Computed values

We ran optB88-vdW//r²SCAN+rVV10 on the reaction Mo(cht)(CO)2* + H2 → Mo(cht)(CO)(H2)* + CO (with further changes of bonds) on amorphous HfO2 with 6.7 OH per nm², carrying the product of Mo(cht)(CO)3 → Mo(cht)(CO)2* + CO (1.19 nm² cell) (remark: not checked against measurements; one patch of a glass that a learned potential made; other bonds change too; the precursor's own reaction is doubtful; the reference surface relaxed to a lower form; the surface rearranged as it relaxed) and found that its ΔE_r for non-interacting reactants going to non-interacting products is 1.50 eV and its by-product desorption energy is 0.06 eV.